DFT results

Q: What does RPBE-D3//r²SCAN+rVV10 give for BuPO3H2 adsorbed on amorphous HfO2 with 6.7 OH per nm² (coverage 0.42 per nm², intact) (remark: not checked against measurements; one small patch, and a learned potential made the glass; at best metastable, as a reacted form is lower in r2SCAN+rVV10)?
A: The binding energy to the surface (negative if bound) is -1.61 eV.

Q: What does ωB97M-V//r²SCAN+rVV10 give for PH<sub>3</sub> adsorbed on fluorinated bixbyite In<sub>2</sub>O<sub>3</sub>(111) with 3.4 bridging F per nm² (coverage 0.56 per nm², intact) (remark: not checked against measurements)?
A: The binding energy to the surface (negative if bound) is -0.80 eV.

Q: What does RPA+rSE@PBEsol//r²SCAN+rVV10 give for TiCl4 adsorbed on bare bixbyite Y2O3(111) (coverage 0.52 per nm², intact) (remark: not checked against measurements; at best metastable, as a reacted form is lower in r2SCAN+rVV10)?
A: The binding energy to the surface (negative if bound) is -3.60 eV.

Q: What does rev-vdW-DF2//r²SCAN+rVV10 give for pyridine adsorbed on amorphous Al2O3 with 7.2 F per nm² (coverage 0.90 per nm², intact) (remark: not checked against measurements; one small patch, and a learned potential made the glass; the surface is metastable, as it has a lower form)?
A: The binding energy to the surface (negative if bound) is -1.95 eV.

Q: What does HSE06-D3//r²SCAN+rVV10 give for SiMe3(NEt2) adsorbed on β-Si3N4(0001) with 6.0 NH2 and 6.0 NH per nm² (coverage 0.67 per nm², intact) (remark: not checked against measurements)?
A: The binding energy to the surface (negative if bound) is -0.69 eV.

Task: estimate the rev-vdW-DF2 result for CH<sub>3</sub>OH(ads) on Rh(111) with an initial acetylacetonate coverage of 1.9 per nm² (1.57 nm² cell, acac: acetylacetonate) (remark: this method missed its lab check on clean surfaces).
Answer: ΔE<sub>ads</sub> (negative for stable adsorption) -0.95 eV

Q: What does RPBE//rev-vdW-DF2 give for CH<sub>3</sub>OH adsorbed on Ni-terminated δ-Ni<sub>2</sub>Si(100) (axes b < a < c) (remark: the same calculation in rev-vdW-DF2 missed its lab check)?
A: The ΔE<sub>ads</sub> (negative for stable adsorption) is -0.33 eV and the reaction energy to form it from the gases CH<sub>4</sub>, H<sub>2</sub>O and H<sub>2</sub> is 0.96 eV.

Task: estimate the RPBE//rev-vdW-DF2 result for HCN adsorbed on Al-terminated RuAl(100) (remark: the same calculation in rev-vdW-DF2 missed its lab check).
Answer: ΔE<sub>ads</sub> (negative for stable adsorption) -0.80 eV and reaction energy to form it from the gases CH<sub>4</sub>, NH<sub>3</sub> and H<sub>2</sub> 2.40 eV

Q: What does rev-vdW-DF2 give for SiI<sub>3</sub>CH<sub>2</sub>CHCH<sub>2</sub> adsorbed on Si-terminated MnP-type RhSi(011) (axes b < a < c) (remark: this method missed its lab check)?
A: The ΔE<sub>ads</sub> (negative for stable adsorption) is -1.49 eV and the formation energy relative to CH<sub>4</sub>(g), SiH<sub>4</sub>(g), HI(g) and H<sub>2</sub>(g) is -0.68 eV.

Task: estimate the r²SCAN+rVV10 result for the CO adsorption complex on clean Ni(111) (coverage 1.20 per nm², intact) (remark: this method missed its lab check).
Answer: binding energy to the surface (negative if bound) -2.03 eV

Task: estimate the ωB97M-V//r²SCAN+rVV10 result for RuCpEt(CO)2 adsorbed on amorphous SiO2 with 4.1 OH per nm² (coverage 0.69 per nm², intact) (remark: the same calculation in r2SCAN+rVV10 missed its lab check; one small patch, and a learned potential made the glass; the surface is metastable, as it has a lower form).
Answer: binding energy to the surface (negative if bound) -0.97 eV

Q: What does r²SCAN+rVV10 give for acetylacetone (enol) adsorbed on Si(100)-(2×1), with one OH and one H on each dimer, and every OH on the same side of the row (coverage 0.85 per nm², intact) (remark: not checked against measurements; at best metastable, as a reacted form is lower in r2SCAN+rVV10)?
A: The binding energy to the surface (negative if bound) is -0.69 eV.

Q: What does RPBE//rev-vdW-DF2 give for CH<sub>3</sub>C(CH<sub>2</sub>)OH(ads) on Co(0001) (remark: the same calculation in rev-vdW-DF2 missed its lab check)?
A: The ΔE<sub>ads</sub> (negative for stable adsorption) is 0.15 eV and the reaction energy to form it from the gases CH<sub>4</sub>, H<sub>2</sub>O and H<sub>2</sub> is 3.86 eV.

Q: What does HSE06-D3//r²SCAN+rVV10 give for SF<sub>6</sub> on the bare surface of amorphous InGaZnO<sub>4</sub> (coverage 0.86 per nm², intact) (remark: not checked against measurements; one small patch, and a learned potential made the glass)?
A: The binding energy to the surface (negative if bound) is -0.39 eV.

Q: What does RPBE//rev-vdW-DF2 give for CO(ads) on W(110) (remark: the same calculation in rev-vdW-DF2 missed its lab check)?
A: The ΔE<sub>ads</sub> (negative for stable adsorption) is -1.52 eV and the reaction energy to form it from the gases CH<sub>4</sub>, H<sub>2</sub>O and H<sub>2</sub> is 1.20 eV.

Task: estimate the vdW-DF2 result for thiophene adsorbed on bare cubic TaN(100), distorted (coverage 0.65 per nm², intact) (remark: the same calculation in r2SCAN+rVV10 missed its lab check; the thin slab distorts; the surface is metastable, as it has a lower form).
Answer: binding energy to the surface (negative if bound) -1.76 eV

Q: What does r²SCAN+rVV10//rev-vdW-DF2 give for MoOI<sub>3</sub>(ads) on Mo(110) (remark: the same calculation in rev-vdW-DF2 missed its lab check; some starts fell apart, so it may be short-lived)?
A: The ΔE<sub>ads</sub> (negative for stable adsorption) is -7.53 eV and the formation energy relative to Mo(s), HI(g), H<sub>2</sub>O(g) and H<sub>2</sub>(g) is -8.35 eV.

Q: What does r²SCAN+rVV10 give for GeCl4 adsorbed on bare NiSi(010), in the setting Pnma, whose b is the shortest axis (coverage 0.89 per nm², intact) (remark: not checked against measurements; partly dissociated, with a bond stretched by over 18%; the thin slab distorts; the surface is metastable, as it has a lower form; at best metastable, as a reacted form is lower in r2SCAN+rVV10)?
A: The binding energy to the surface (negative if bound) is -2.71 eV.

Q: What does vdW-DF2 give for SiMe3(OH) adsorbed on Ir(111), with a quarter layer of O in fcc hollows (2×2) (coverage 0.98 per nm², intact) (remark: not checked against measurements)?
A: The binding energy to the surface (negative if bound) is -0.78 eV.

Task: estimate the r²SCAN+rVV10//rev-vdW-DF2 result for Al(Me-amd)I2 adsorbed on Al/Co-terminated CoAl(110) (Me-amd: N,N'-dimethylacetamidinate) (remark: the same calculation in rev-vdW-DF2 missed its lab check; an adsorbate has partly split; the slab's lower magnetic state isn't used).
Answer: ΔE<sub>ads</sub> (negative for stable adsorption) -3.85 eV and ΔE<sub>f</sub> (vs. Al(s), CH<sub>4</sub>(g), NH<sub>3</sub>(g), HI(g), H<sub>2</sub>(g)) -2.23 eV

Task: estimate the rev-vdW-DF2 result for MoOCl4 adsorbed on bare TiN(100) (coverage 0.86 per nm², intact) (remark: the same calculation in r2SCAN+rVV10 missed its lab check; partly dissociated, with a bond stretched by over 18%).
Answer: binding energy to the surface (negative if bound) -5.09 eV

Q: What does RPA@PBEsol//r²SCAN+rVV10 give for HCl adsorbed on bare Si0.5Ge0.5(100), with buckled dimers (p(2×2)) (coverage 0.82 per nm², intact) (remark: not checked against measurements; one random arrangement of the alloy; at best metastable, as a reacted form is lower in r2SCAN+rVV10)?
A: The binding energy to the surface (negative if bound) is -0.25 eV.

Q: What does rev-vdW-DF2 give for CH4 adsorbed on Al/Ni-terminated NiAl(110) precovered with 12.8 Al per nm² (0.94 nm² cell) (remark: this method missed its lab check on clean surfaces)?
A: The ΔE<sub>ads</sub> (negative for stable adsorption) is -0.12 eV and the coverage-induced change in adsorption energy from the clean surface (positive if weaker) is 0.00 eV.

Q: What does r²SCAN+rVV10 give for HfCp(NMe2)3 adsorbed on bare RuO2(110) (coverage 0.85 per nm², intact) (remark: this method missed its lab check; the slab's magnetism is unchecked; the slab's magnetism is probably much exaggerated; at best metastable, as a reacted form is lower in r2SCAN+rVV10)?
A: The binding energy to the surface (negative if bound) is -2.62 eV.

Q: What does rev-vdW-DF2 give for Ti(NMe2)4 adsorbed on Ru(0001), with a quarter layer of O in hcp hollows (2×2) (coverage 0.99 per nm², intact) (remark: not checked against measurements)?
A: The binding energy to the surface (negative if bound) is -1.96 eV.

Q: What does rev-vdW-DF2 give for Co(CO)<sub>3</sub>(NO) on Co/Si-terminated CoSi(100) in the presence of preadsorbed chlorine (6.8 × 10¹⁴ atoms/cm²) (1.17 nm² cell) (remark: this method missed its lab check on clean surfaces; the surface itself rearranges; a bond is so stretched that an adsorbate may be little more than its pieces; the layer rearranges into a higher form than its reference, and a lower one may exist)?
A: The ΔE<sub>ads</sub> (negative for stable adsorption) is -1.35 eV.

Task: estimate the RPBE//rev-vdW-DF2 result for HfI<sub>3</sub> on Si-terminated HfSi(210) (b < c < a setting) (remark: the same calculation in rev-vdW-DF2 missed its lab check).
Answer: ΔE<sub>ads</sub> (negative for stable adsorption) -2.81 eV and ΔE<sub>f</sub> (vs. Hf(s), HI(g), H<sub>2</sub>(g)) -5.13 eV

Task: estimate the rev-vdW-DF2//r²SCAN+rVV10 result for SiMe3Cl adsorbed on hydroxylated rutile SnO2(110), with 4.7 terminal OH and 4.7 bridging OH per nm² (coverage 0.78 per nm², intact) (remark: not checked against measurements; depends on the slab's thickness).
Answer: binding energy to the surface (negative if bound) -0.39 eV

Q: What does optB88-vdW//rev-vdW-DF2 give for Ir(acac)(CO)2 adsorbed on Si-terminated IrSi(011) (axes b < a < c) precovered with 6.4 Cl per nm² (1.57 nm² cell, acac: acetylacetonate) (remark: the same calculation in rev-vdW-DF2 missed its lab check on clean surfaces; the surface itself rearranges; the layer rearranges into a higher form than its reference, and a lower one may exist)?
A: The ΔE<sub>ads</sub> (negative for stable adsorption) is -1.32 eV and the coverage-induced change in adsorption energy from the clean surface (positive if weaker) is 1.32 eV.

Task: estimate the RPA+rSE@PBEsol//r²SCAN+rVV10 result for TiCl4 adsorbed on bare AlN(10-10) (coverage 1.08 per nm², intact) (remark: not checked against measurements; partly dissociated, with a bond stretched by over 18%).
Answer: binding energy to the surface (negative if bound) -4.80 eV

Task: estimate the optB88-vdW//rev-vdW-DF2 result for SiCl<sub>3</sub>OC(CH<sub>3</sub>)(CHC(CH<sub>3</sub>)(O)) adsorbed on Si-terminated CoSi<sub>2</sub>(111) (remark: the same calculation in rev-vdW-DF2 missed its lab check; a lower, chelated state may have been missed).
Answer: ΔE<sub>ads</sub> (negative for stable adsorption) -1.31 eV and formation energy referenced to gas-phase CH<sub>4</sub>, H<sub>2</sub>O, SiH<sub>4</sub>, HCl and H<sub>2</sub> 0.97 eV

Q: What does r²SCAN+rVV10 give for HF adsorbed on a free monolayer of WSe2 (coverage 0.66 per nm², intact) (remark: not checked against measurements)?
A: The binding energy to the surface (negative if bound) is -0.16 eV.